crystal	space group	method	formation enthalpy [eV per atom]	lab value
PbSeO4	I41/a	DFT (r2SCAN)	-1.0	PbSeO4 (P21/c): formation enthalpy = -609.2 kJ/mol (298 K)